First-principles data

- AgCuSiTe3 [No. 9], temperature: 600, bands: hse06, carriers: holes, doping: 19: r²SCAN's bands fitted to HSE06's (with spin-orbit coupling) SOC-included HSE06 gap of the input bands 0.70 eV